Calculated properties

[HSE] C-type La2O3, chlorine interstitial (Cl_i): d_min(Cl–O), q = +1 = 1.89 Å